Calculated properties

According to transition-state theory on optB88-vdW//r²SCAN+rVV10, the reaction Mo(PhEt)2 → Mo(PhEt)* + PhEt (Mo(PhEt)2 = bis(ethylbenzene)molybdenum) on α-cristobalite SiO₂(101) surface with a single-silanol density of 4.9 nm⁻² (1.63 nm² supercell, gas pressure 10 Pa) (remark: r2SCAN+rVV10 missed its lab check on sticking probabilities; a lower path may exist; the adsorbed product is no minimum; the products lie above the transition state) has a common logarithm of the net per-site reaction rate in s⁻¹ at 150 °C, competition from other reactions ignored of -21.1, a common logarithm of the net per-site reaction rate in s⁻¹ at 250 °C, competition from other reactions ignored of -16.2, a common logarithm of the net per-site reaction rate in s⁻¹ at 350 °C, competition from other reactions ignored of -13.0 and a common logarithm of the net per-site reaction rate in s⁻¹ at 450 °C, competition from other reactions ignored of -10.7. At the transition-state theory on r²SCAN+rVV10 level, the reaction C6H4N3* + H* → benzotriazole at a full inhibitor layer of benzotriazole (bound by benzotriazole + OH* → C6H4N3* + H2O; 4.2 per nm²) on amorphous HfO₂ with 6.7 OH per 100 Å² of surface (1.19 nm² supercell) (remark: this method missed its lab check on layers' densities and losses; one patch of a glass that a learned potential made; the loss may only thin the layer) shows a common logarithm of the net per-site reaction rate in s⁻¹ at 150 °C, competition from other reactions ignored of 3.8, a common logarithm of the net per-site reaction rate in s⁻¹ at 250 °C, competition from other reactions ignored of 6.3, a common logarithm of the net per-site reaction rate in s⁻¹ at 350 °C, competition from other reactions ignored of 8.0 and a common logarithm of the net per-site reaction rate in s⁻¹ at 450 °C, competition from other reactions ignored of 9.1.